DD-r2SCANH gives B2NP (space group Pmc21) (-3.6% biaxial strain in the (100) plane) a computed smallest direct gap of 1.287 eV.
DFT (LDA) gives ZrSn₂S₃Se₃ (space group P3m1, #156) (-1% biaxial strain parallel to (0001)) a volume of 23 Å³ per atom.
r2SCAN+D3(BJ)+SOC predicts that In₅As₃Sb₂ (space group R3m, #160) has a formation energy of -0.3 eV per atom.
DFT (r2SCAN) predicts that Sc₂SeTe (space group R3̄m, #166) has a density of states within about 0.2 eV of the Fermi level of 0.554 states/eV per atom and a mean Fermi velocity of 3.252 10⁵ m/s.